First-principles data

Calculations on an ultrathin sheet of BN (boron nitride) (No. 42) (5L) with LDA (remark: doubtful) yield a me* of 0.53 m0.